Simulation summary

When titanium-site scandium (ScTi) in cubic SrTiO₃ is calculated with DD-RSH-CAM, the distance from the Sc atom to its nearest neighbour, O (charge +1) is 1.96 Å, the displacement of the Sc atom from the lattice site (charge +1) is 0.10 Å, the distance from the Sc atom to its nearest neighbour, O (charge -1) is 2.05 Å and the displacement of the Sc atom from the lattice site (charge -1) is 0.00 Å.
We ran r2SCAN meta-GGA on titanium-site scandium (ScTi) in rhombohedral BaTiO₃ [R3m] and found that its distance from the Sc atom to its nearest neighbour, O (charge +1) is 2.03 Å, its displacement of the Sc atom from the lattice site (charge +1) is 0.20 Å, its distance from the Sc atom to its nearest neighbour, O (charge 0) is 2.08 Å and its displacement of the Sc atom from the lattice site (charge 0) is 0.10 Å.